DFT results

According to DFT (LDA), tetragonal AgHfSiAs (P4/nmm, No. 129) has a formation enthalpy of -0.5 eV per atom.
At the PET-MAD-S 1.6 (machine-learned potential) level, monoclinic ordered SnHgSe$_{0.5}$Te$_{1.5}$ (C2/m, No. 12) shows a formation enthalpy of -0.2 eV per atom.
At the DFT (r2SCAN) level, tetragonal CuCs$_2$H$_4$ (I4/mmm, No. 139) (remark: doubtful: it includes the strain energy of another functional's geometry) shows a formation enthalpy of -0.1 eV per atom.
According to PET-OMat-S (machine-learned potential), tetragonal Al$_2$CoPt$_2$MnTi$_2$ (P$\bar{4}$m2, No. 115) has a formation enthalpy of -0.8 eV per atom.
According to DFT (PBEsol), tetragonal ZrSrSb (I4/mmm, No. 139) has a formation enthalpy of -0.7 eV per atom.
According to hybrid DFT (HSE06), tetragonal Tl$_2$GaFe$_3$ (P4/mmm, No. 123) (remark: doubtful: it includes the strain energy of another functional's geometry) has a formation enthalpy of 0.5 eV per atom.
At the DFT (PBEsol) level, trigonal Co$_2$RuW$_2$Si$_4$ (P3m1, No. 156) shows a formation enthalpy of -0.3 eV per atom.
At the MS-PBEl level, rhombohedral Sn$_4$InAu$_2$ (R$\bar{3}$m, No. 166) (remark: doubtful: it includes the strain energy of another functional's geometry) shows a formation enthalpy of -0.2 eV per atom.
At the DFT (PBEsol) level, hexagonal Ta$_2$Ba$_3$O$_3$S$_4$ (P6$_3$, No. 173) shows a formation enthalpy of -2.2 eV per atom.
At the DFT (r2SCAN) level, rhombohedral HfSc$_2$MgO$_6$ (R3, No. 146) shows a formation enthalpy of -3.7 eV per atom.
According to MACE-MPA-0 (machine-learned potential), trigonal SnInPd$_3$Ni (P3m1, No. 156) has a formation enthalpy of -0.4 eV per atom.
At the hybrid DFT (HSE06) level, rhombohedral NbAl$_2$Hf$_2$N$_5$ (R$\bar{3}$m, No. 166) shows a formation enthalpy of -1.3 eV per atom.
At the DFT (LDA) level, TiFeAs (P-62m) (remark: doubtful: it includes the strain energy of another functional's geometry) shows a formation enthalpy of -0.8 eV per atom.
According to DFT (LDA), tetragonal RuMnCe$_2$Si$_2$ (P$\bar{4}$m2, No. 115) (remark: doubtful: it includes the strain energy of another functional's geometry) has a formation enthalpy of -0.6 eV per atom.
According to DFT (r2SCAN), Nb3WCo2Si4 (C2) has a formation enthalpy of -0.6 eV per atom.
According to PET-MAD-S 1.6 (machine-learned potential), Al3P2As (C2/c) has a formation enthalpy of -0.3 eV per atom.
According to DFT (r2SCAN), tetragonal Co$_4$MnHf$_5$ (P4/mmm, No. 123) has a formation enthalpy of -0.3 eV per atom.
At the MACE-MPA-0 (machine-learned potential) level, orthorhombic WN (Pnma, No. 62) (remark: doubtful) shows a formation enthalpy of -0.2 eV per atom. As measured, WN (δ, WC-type, P-6m2) has a formation enthalpy of -24.5 kJ/mol (298 K).
At the PET-OMat-S (machine-learned potential) level, monoclinic Ni$_2$PdCo$_2$ (C2/m, No. 12) shows a formation enthalpy of 0.0 eV per atom.
At the r²SCAN+rVV10 level, trigonal Ge$_8$SiC$_7$ (P3m1, No. 156) shows a formation enthalpy of 0.8 eV per atom.
According to RPA@r²SCAN, tetragonal PdTa (P4/nmm, No. 129) has a formation enthalpy of -0.4 eV per atom.
At the MACE-MPA-0 (machine-learned potential) level, rhombohedral LaAgSe$_2$ (R$\bar{3}$m, No. 166) shows a formation enthalpy of -1.3 eV per atom.
According to DFT (PBEsol), stannite ZnCu$_2$GeTe$_4$ has a formation enthalpy of -0.1 eV per atom.
At the hybrid DFT (HSE06) level, monoclinic Pt$_2$MoSe$_5$Te (Cm, No. 8) (remark: doubtful: it includes the strain energy of another functional's geometry) shows a formation enthalpy of -0.4 eV per atom.
At the DFT (PBEsol) level, orthorhombic Co$_3$MoW$_2$ (Pmm2, No. 25) shows a formation enthalpy of 0.1 eV per atom.
According to DFT (r2SCAN), ordered Ca2AsBr0.5I0.5 (R-3m, No. 166) has a formation enthalpy of -1.8 eV per atom.
According to MS1, tetragonal Sc$_4$AsTe$_4$ (I4/m, No. 87) (remark: doubtful: it includes the strain energy of another functional's geometry) has a formation enthalpy of -1.2 eV per atom.
At the DFT (r2SCAN) level, monoclinic B$_5$N$_3$As$_2$ (Cm, No. 8) shows a formation enthalpy of -0.2 eV per atom.
According to SevenNet-0 (machine-learned potential), orthorhombic ZnGeO$_3$ (Amm2, No. 38) has a formation enthalpy of -1.6 eV per atom.
At the DFT (r2SCAN) level, monoclinic Cu$_6$AgCo (P2/m, No. 10) shows a formation enthalpy of 0.1 eV per atom.
According to mBEEF, Ba2Rh2Zn (R-3m) has a formation enthalpy of -0.4 eV per atom.
According to RPA@PBEsol, cubic GaCuMn$_2$ (F$\bar{4}$3m, No. 216) (remark: doubtful: it includes the strain energy of another functional's geometry) has a formation enthalpy of -0.1 eV per atom.